Computed values

Task: estimate the DFT (LDA) result for Cd2Al3GaTe8 in C2.
Answer: me* 0.15 m0

Q: What does MGGAC give for C18H14O2S2 in P-1?
A: The me* is 1.26 m0.

Q: What does HLE16 give for KAgHgS2 in C2/m?
A: The me* is 0.43 m0.

Task: estimate the DFT-PBEsol result for IrN2 in P21/c (+0.5% uniaxial strain along [010]).
Answer: me* 1.41 m0

Task: estimate the DFT-PBEsol result for K2PdHg2Cl8 in C2/m (remark: doubtful).
Answer: me* 1.48 m0

Task: estimate the LMBJ result for YSeCl in Pmmn (remark: doubtful).
Answer: me* 1.31 m0

Task: estimate the DFT-r2SCAN result for Ag2HgSiS2Se2 in C2.
Answer: me* 0.16 m0

Task: estimate the DFT-r2SCAN result for ScNbO4 in Cmmm.
Answer: me* 0.87 m0

Q: What does DFT-r2SCAN give for Rb2CsNbO4 in I-42m ([001], [100] shear strain component = +4.5%)?
A: The me* is 0.53 m0.

Task: estimate the DFT-PBEsol result for YHfTaO6 in P-31c.
Answer: me* 1.07 m0

Q: What does TASK give for Mg2Lu2O5 in P6_3/mmc?
A: The me* is 0.62 m0.

Task: estimate the rVV10 result for C22H12Se2 in P1 (remark: doubtful).
Answer: me* 2.11 m0

Q: What does DFT-r2SCAN give for GeO2 in P6_3/mmc?
A: The me* is 0.34 m0.

Q: What does DFT-PBEsol give for CaPb2Te2Se in Immm?
A: The me* is 0.18 m0.

Q: What does r2SCAN+rVV10 give for beta-PbO in Pbcm (+1.2% biaxial strain in the (100) plane)?
A: The me* is 0.34 m0.

Q: What does DFT-PBEsol give for PbSrBiSbO6 in F-43m?
A: The me* is 0.32 m0.

Task: estimate the DFT-PBEsol result for ordered In0.4Ga0.6P in Imm2.
Answer: me* 0.08 m0

Q: What does r2SCAN+rVV10 give for Mo2S2SeTe in P3m1 (-1% biaxial strain in the (0001) plane)?
A: The me* is 0.57 m0.

Task: estimate the DFT-PBEsol result for Ca3PbSe4 in P4/mmm.
Answer: me* 0.15 m0

Q: What does DFT-r2SCAN give for PbSbAsO6 in P312?
A: The me* is 0.38 m0.

Task: estimate the DFT-r2SCAN result for MgB4 in Pnma.
Answer: me* 0.44 m0

Task: estimate the rSCAN result for InAl4Sb4As in I-4.
Answer: me* 0.30 m0

Task: estimate the DFT (LDA) result for C4H9NO4Se in Pc (P = 1.5 GPa) (remark: doubtful).
Answer: me* 3.30 m0

Task: estimate the DFT-PBEsol result for GaAl5SbAs5 in Pmm2 ([100], [010] shear strain component = +3%).
Answer: me* 0.19 m0